DFT results

| Formula | Space group | Case | Theory | Remark | Result |
|---|---|---|---|---|---|
| amorphous Zr2Al2O7 | - | reaction Al-O + H2O → Al-OH + H-O of one molecule with one Al-O bond, at one 1.79 Å bond picked for a low product, with the attacked Al bonded to 4 O, and the leaving O to 2 Al and 1 Zr at angles of 112° and 135° to the bond, before the molecule comes | r2SCAN+rVV10 | a learned potential made the glass | Bader charge of the attacked Al 2.48 e; Bader charge of the leaving O -1.62 e |
| the gas-phase reaction AsMe2(OSiMe3) → AsMe2 + OSiMe3 | - | - | ωB97M-V//PBE0-D3(BJ) | not checked against measurements | bond dissociation enthalpy at 298 K 362.0 kJ/mol; Gibbs energy of reaction at 298 K and 1 bar 310 kJ/mol; Gibbs energy of reaction at 500 K and 1 bar 273 kJ/mol; Gibbs energy of reaction at 700 K and 1 bar 236 kJ/mol |
| one Na atom on free-standing monolayer 1H-WS2 with two neighbouring S vacancies in the upper face | - | at the transition state for passing through | r2SCAN+rVV10 | - | height above the sheet's mid-plane 0.09 Å; Bader charge of Na 0.76 e; Hirshfeld moment of Na 0.01 μB; net spin moment 1 μB; shortest Na-S distance 2.52 Å; shortest Na-W distance 2.57 Å |
| gaseous YF | - | name: yttrium monofluoride | binary-encounter-Bethe (BEB) theory on Hartree-Fock orbitals with an ωB97M-V threshold | not checked against measurements; Hartree-Fock's electronic state may differ from DFT's | total electron-impact ionization cross section at 50 eV 6.46 Å²; total electron-impact ionization cross section at 70 eV 6.34 Å²; total electron-impact ionization cross section at 100 eV 5.92 Å²; total electron-impact ionization cross section at 200 eV 4.58 Å²; total electron-impact ionization cross section at 500 eV 2.71 Å²; total electron-impact ionization cross section at 1000 eV 1.65 Å² |
| 4H-silicon carbide | - | F_C-N_C, 4H polytype, charge -1, spin 1/2, on the hexagonal site of C and the quasi-cubic site of C, about C1 symmetry, nucleus: Si with 3 C at 1.88 to 1.96 Å and 1 F at 2.01 Å, with the most spin | hybrid DFT (HSE06) | the isotropic part lacks core polarization | isotropic ²⁹Si hyperfine coupling a -354 MHz; axial ²⁹Si hyperfine coupling b (A∥ = a + 2b) -28.7 MHz |
| the reaction CH3CH2I* → CH2CH2I* + H* on Mo(110) precovered with 2.7 CH2CHCH2 per nm² | - | 1.12 nm² cell | harmonic transition-state theory on rev-vdW-DF2 | this method missed its lab check on clean surfaces' barriers; the barrier may be too high, as the path starts above the reactants' lowest state; any barrier to entering the layer is left out; the saddle is mainly another motion than the bond's breaking; further bonds break past the saddle | log10 of the reaction probability per collision from the gas (300 °C, if the layer doesn't block it) 0.0 |
| β-Ga2O3 (C2/m) with Cl on 1.67% of the O sites (9.5×10²⁰ cm⁻³) | - | periodic array of neutral dopants, site beside 3 Ga (1 of them tetrahedral), at the undoped r2SCAN lattice, no spin-orbit coupling | TASK on r2SCAN geometries | not checked against measurements | Fermi level above the conduction band edge 0.966 eV |
| In2O3(111) (bixbyite, hydroxylated, 3.4 bridging OH/nm²) | - | band of the symmetric Mo-O stretch of O bonded to In and Mo (mixed with the skeletal bend at In bonded to six O; one mode per cell) at the reacting site after the step O-H* + MoO2Cl2 → O-MoO2Cl* + HCl, cell covering 1.8 square nanometres | r2SCAN+rVV10 | the product may have lower forms | mean length of the stretching bonds 1.728 Å; Cartesian force constant between the bond's two atoms (along the bond) 40.7 eV/Å²; share of the named motion in the band 79 % |
| aqueous-phase rupture of the Si–O linkage by H2O, facilitated by H3PO4, in tin silicate modeled as the cluster Si(OH)3-OSn(OH)3 | - | 3 additional explicit water molecules, 1 M etchant, associative mechanism | ωB97M-V/C-PCM//B3LYP-D4 | this method missed its lab check; includes the metal's uptake of water; the metal may hold too few waters; forms with a further bridge, which can be much lower, were left out | Gibbs energy of the reactant complex relative to the separated reactants (25 °C) -40.4 kJ/mol; Gibbs energy of the first transition state relative to the separated reactants (Si-O forms, 25 °C) 27.7 kJ/mol; Gibbs energy of the first intermediate relative to the separated reactants (adduct, 25 °C) 21.8 kJ/mol; Gibbs energy of the second transition state relative to the separated reactants (H transfer, 25 °C) 17.0 kJ/mol; Gibbs energy of the second intermediate relative to the separated reactants (adduct, 25 °C) 18.3 kJ/mol; Gibbs energy of the third intermediate relative to the separated reactants (adduct, 25 °C) 6.4 kJ/mol |
| amorphous Si3N4 surface with 4.3 NH2 nm⁻² and 4.3 NH nm⁻² | - | reaction N-H* + Hf(NMe2)4 → N-Hf(NMe2)3* + HNMe2 (Hf(NMe2)4 = tetrakis(dimethylamido)hafnium) at a full inhibitor layer of acetylacetone (enol) (bound by Hacac + NH2* → C5H7O2* + NH3; 3.4 per nm²), at a gas pressure of 10 Pa, in a 1.16 nm² simulation cell | transition-state theory on HSE06-D3(BJ)//r2SCAN+rVV10 | not checked against measurements; from a constrained structure, not a true saddle; its edge-sharing tetrahedra may be unusually reactive; one patch of a glass that a learned potential made; the slab has a lower form; with estimated vibrations | log10 of the rate constant of the reaction from the adsorbed state in s⁻¹ (250 °C) -44.6 |
| dissociation of adsorbed HBr into adsorbed Br and H on Si-terminated Mo5Si3(110) | - | - | harmonic transition-state theory on optB88-vdW//rev-vdW-DF2 | the same calculation in rev-vdW-DF2 missed its lab check on barriers; no saddle was found on the path | log10 of the forward rate constant in s⁻¹ (200 °C) 12.9; log10 of the forward rate constant in s⁻¹ (300 °C) 13.0; log10 of the forward rate constant in s⁻¹ (400 °C) 13.1; log10 of the backward rate constant in s⁻¹ (300 °C, per site at unit coverages) -3.1; log10 of the reaction probability per collision from the gas (300 °C) 0.0 |
| A-type lanthana | - | Ta_La center | DFT (r2SCAN) | the spin is unsure | unpaired electrons (charge +2) 0.0; unpaired electrons (charge +1) 1; unpaired electrons (charge 0) 0.0; unpaired electrons (charge -3) 1; unpaired electrons (charge -4) 0.0; local moment on the Ta atom (charge +1, in its PAW sphere) 0.49 μB |
| OH-terminated disordered RuO2 layer on Ru(0001) at 3.8 OH/nm², modelling native ruthenium oxide | - | reaction O-H* + RuO4 → O-RuO3(OH)*, at a gas pressure of 10 Pa, in a 1.57 nm² simulation cell | transition-state theory on rev-vdW-DF2//r2SCAN+rVV10 | this method missed its lab check on sticking probabilities; a structure isn't fully relaxed; includes a rearrangement of the surface; its electronic state is in doubt; one patch of a glass that a learned potential made; other bonds change too; the product can fall back, so it assumes a further step that takes 1 s | log10 of the net rate per site in s⁻¹, ignoring competing reactions (150 °C) 3.5; log10 of the net rate per site in s⁻¹, ignoring competing reactions (250 °C) 2.7; log10 of the net rate per site in s⁻¹, ignoring competing reactions (350 °C) 1.4; log10 of the net rate per site in s⁻¹, ignoring competing reactions (450 °C) -0.8 |
| IGZO | P2/m, no. 10 | Li_Zn-N_O, Ga and Zn ordered in rows, charge -1, spin 1/2, on the O site with 2 Ga and 2 Zn at a mean 2.03 Å, about Cs symmetry, nucleus: Zn with 1 N at 1.96 Å and 3 O at 1.98 to 2.05 Å, 1.96 Å from the atom with the most spin | hybrid DFT (HSE06) | - | quadrupole coupling eQVzz/h of ⁶⁷Zn -16.5 MHz; field-gradient asymmetry η 0.27; net spin on the atom (in its Voronoi cell) 0.003 electrons; net s spin on the atom (in its PAW sphere) -0.007 electrons; net p spin on the atom (in its PAW sphere) -0.006 electrons; net d spin on the atom (in its PAW sphere) 0.012 electrons |
| Al2Y | Fd-3m | - | r2SCAN + Boltzmann transport | this method missed its lab check | electron mean free path at 295 K, as ρλ over the phonon-limited resistivity 6.20 nm; current-weighted electron mean free path at 295 K 7.68 nm |
| the gas-phase protolysis MoOCl3 + CH3OH → MoO(CH3O)Cl2 + HCl | - | - | collision-limit rate theory on r2SCAN-D4//ωB97X-D3(BJ) | the same calculation in ωB97M-V missed its lab check on rates; no saddle was found, and the real rate may be far lower | log10 of an upper bound on the rate constant in cm³ molecule⁻¹ s⁻¹ (100 °C, high-pressure limit) -10.1; log10 of an upper bound on the rate constant in cm³ molecule⁻¹ s⁻¹ (200 °C, high-pressure limit) -10.2; log10 of an upper bound on the rate constant in cm³ molecule⁻¹ s⁻¹ (300 °C, high-pressure limit) -10.2; log10 of an upper bound on the rate constant in cm³ molecule⁻¹ s⁻¹ (400 °C, high-pressure limit) -10.3 |
| calcium- and hafnium-codoped wurtzite AlN, with 16.7% and 16.7% of cation sites occupied, respectively | - | film orientation (0001), +3% biaxial strain, Al32Ca8Hf8N48 simulation cell, one quasi-random structure | r2SCAN+rVV10 | not checked against measurements | longitudinal sound speed along c at open circuit 7.02 km/s |
| reaction in water in which ethaneperoxoic acid oxidizes the germanium cluster model Ge(GeH3)3-H at its Ge–H bond | - | oxidation by a one-step mechanism, 1 mol dm⁻³ etchant, 3 explicit water molecules added | PBE0-D3(BJ)/SMD//B3LYP-D4 | this method missed its lab check; the change with temperature is unreliable; B3LYP-D4 and ωB97M-V disagree, so the saddle may be misplaced; ωB97M-V's barriers for Ge and SiGe are far above those from measured etch rates | log10 of the Eyring rate per bond in s⁻¹ (80 °C, 1 mol/L of etchant) -1.7 |
| a-SiO2 with a surface OH coverage of 4.1 per nm² | - | reaction O-H* + Hf(OiPr)4 → O-Hf(OiPr)3* + iPrOH (Hf(OiPr)4 = tetraisopropoxohafnium) at a full inhibitor layer of (dimethylamino)trimethylsilane (bound by SiMe3(NMe2) + H* → SiC3H9* + C2H7N; 2.8 per nm²), less one molecule per cell,, at a gas pressure of 10 Pa, in a 1.45 nm² simulation cell | transition-state theory on rev-vdW-DF2//r2SCAN+rVV10 | not checked against measurements; one patch of a glass that a learned potential made; the slab has a lower form; with estimated vibrations | Arrhenius activation energy of desorption of the gaseous product (250 °C) 0.84 eV; log10 of the rate constant of desorption of the gaseous product in s⁻¹ (250 °C) 9.5 |
| Si(100)-(2×1), with one H on each dimer atom, after adsorbing 2.5 HCl per nm² | - | 1.18 nm² cell | r2SCAN+rVV10 | a rebuilt layer, which a real surface needn't reach | mean Bader charge (added H bonded to 1 Si) -0.66 e; mean H-Si bond length (added H bonded to 1 Si) 1.488 Å |
| gaseous SiF3(dmae) | - | name: (2-dimethylaminoethoxy)trifluorosilane | ωB97M-V without VV10//ωB97X-D3(BJ) | not checked against measurements | mean static electronic polarizability 12.1 Å³ |
| complexation reaction [MoO2(OH)2(H2O)] + C9H7NO ⇌ [MoO2(C9H6NO)(OH)(H2O)] + H2O in aqueous medium | - | ligand, in any protonation state: 8-hydroxyquinolinate | ωB97M-V/C-PCM//B3LYP-D4 with no outer waters | not checked against measurements, and ωB97M-V/SMD's mean absolute error on binding constants is 8.1 log units | log10 of the equilibrium constant at 25 °C 7.3 |
| amorphous InGaZnO_x (In/Ga/Zn molar ratio 1/3/2) | - | O atom (bonded to 3 Ga; to 2 Ga and 1 Zn without the defect; 2.39 Å from the defect) at an O vacancy holding two H (charge 0; as two H on metals; the missing O was bonded to 1 Ga and 3 Zn; nearest metals Ga at 1.8 Å, Zn at 2.0 Å, Zn at 2.2 Å, Zn at 2.2 Å and Ga at 3.0 Å) | DFT (r2SCAN) | not checked against measurements; a learned potential made the glass; with the core hole its sign may differ | initial-state O 1s binding-energy shift (relative to its element's mean in the defect-free film) -0.43 eV; initial-state O 1s binding-energy shift (relative to the same atom without the defect) -0.01 eV |
| alpha-Al2O3 | R-3c | P on Al's site, charge +1, spin 1/2, about C3 symmetry, nucleus: O with 1 P at 1.64 Å and 3 Al at 1.94 to 2.16 Å, 1.64 Å from the atom with the most spin, mean of 3 alike | DD-PBE0 on HSE06 geometries | this charge is never the stable one | isotropic ¹⁷O hyperfine coupling a -50.1 MHz; axial ¹⁷O hyperfine coupling b (A∥ = a + 2b) -9.67 MHz; quadrupole coupling eQVzz/h of ¹⁷O -6.17 MHz; net spin on the atom (in its Voronoi cell) 0.052 electrons |
| amorphous Ga-Zn oxide (Ga:Zn = 1:5) | - | Zn atom (neighbours O at 1.89, 2.00, 2.01 and 2.05 Å; nearest metal Zn at 2.82 Å; 2.89 Å from the defect) at interstitial H (charge 0; as H on metal; nearest metals Zn at 1.8 Å, Zn at 1.8 Å, Zn at 2.7 Å, Zn at 2.9 Å and Zn at 2.9 Å) | HSE06 on r2SCAN geometries | a learned potential made the glass; the isotropic part lacks core polarization; this form is never the stable one in HSE06 | isotropic ⁶⁷Zn hyperfine coupling -4.8 MHz; principal ⁶⁷Zn hyperfine value (smallest in size) -4.5 MHz; principal ⁶⁷Zn hyperfine value (middle in size) -4.9 MHz; principal ⁶⁷Zn hyperfine value (largest in size) -5.0 MHz |
| Ge(100)-(2×1):Cl with one Cl on each dimer atom | - | etch step (*Ge)2GeCl2 + HCl(g) → (*Ge)GeCl3 + *GeH (HCl breaking the Ge-Ge back bond; once the site has reacted with 1 Cl2), simulation cell with a 1.28 nm² cross-section parallel to the surface | r2SCAN+rVV10 | includes the strain of a crowded layer | Ge-Cl distance at the transition state (a bond that the reaction forms) 2.53 Å; Ge-H distance at the transition state (a bond that the reaction forms) 2.53 Å; Cl-H distance at the transition state (a bond that the reaction breaks) 1.32 Å; Ge-Ge distance at the transition state (a bond that the reaction breaks) 3.73 Å; lower bound on the transition state's imaginary frequency 255 cm-1 |
| free pair of neutral mercury and bismuth atoms | - | lowest state found, E(AB) − E(A) − E(B) | scalar-relativistic LDA | not checked against measurements | interaction energy (0.45 Å apart) 8500.3 eV; interaction energy (0.5 Å apart) 5954.4 eV; interaction energy (0.6 Å apart) 3183.5 eV; interaction energy (0.7 Å apart) 1826.8 eV; interaction energy (0.8 Å apart) 1088.7 eV; interaction energy (0.9 Å apart) 670.4 eV |
| Ru (0001), bare | - | reaction Hf(NEtMe)4 → C12H31HfN4* + H* (by C-H scission; Hf(NEtMe)4 = tetrakis(ethylmethylamido)hafnium) at a full inhibitor layer of pyridine (bound by pyridine → pyridine*; 2.5 per nm²), less one molecule per cell,, cell footprint 1.57 nm² | r2SCAN+rVV10 | - | reacting C-H distance at the transition state 1.64 Å; reacting H-Ru distance at the transition state 1.70 Å; reacting C-Ru distance at the transition state 2.48 Å |
| gas-phase ion-pair formation e⁻ + Pt(CO)2(CNMe) → Pt(CO)2⁺ + CNMe⁻ (as loosely held pieces) + e⁻ | - | CNMe: methyl isocyanide | r2SCAN-D4//ωB97X-D3(BJ) | not checked against measurements | thermochemical threshold energy at 0 K 10.81 eV |
| the reaction NbCl5(g) + 11/2 Si2Cl6(g) + H2(g) → NbSi2(s) + 9 SiCl4(g) + 2 HCl(g) | - | - | RPBE//rev-vdW-DF2 | this method missed its lab check, putting depositions too far uphill | electronic reaction energy -0.99 eV; reaction free energy with each gas at 1 bar (200 °C) -2.90 eV; reaction free energy with each gas at 1 bar (300 °C) -3.25 eV; reaction free energy with each gas at 1 bar (400 °C) -3.58 eV |
| bare Cu(111) versus amorphous TiO2 with 4.1 OH per nm² | - | initial uptake of HfCl4 after the inhibitor 3-hexyne (100 Pa; a layer with a one-molecule gap in each cell wherever it stays), precursor at 10 Pa | transition-state theory on rev-vdW-DF2//r2SCAN+rVV10 (no better than guessing on published processes) | this method missed its lab check on sticking probabilities; first steps on ideal surfaces, not a film's selectivity; one patch of a glass that a learned potential made; the limits are for a further step that takes 1 s or no time; this approach missed its lab check on selectivity; uptake on TiO2 is rough | lower limit of log10 of the uptake rate on Cu(111) over that on TiO2 (150 °C) -8.8; lower limit of log10 of the uptake rate on Cu(111) over that on TiO2 (350 °C) -11.1; upper limit of log10 of the uptake rate on Cu(111) over that on TiO2 (150 °C) 0.0; upper limit of log10 of the uptake rate on Cu(111) over that on TiO2 (350 °C) -0.1 |
| AlI* → Al* + I* on Al3Sc(111) (Al/Sc termination) | - | - | r2SCAN+rVV10//rev-vdW-DF2 | the same calculation in rev-vdW-DF2 missed its lab check | activation barrier from the adsorbed reactant 0.21 eV; energy of the transition state relative to the gas-phase reactant -2.43 eV |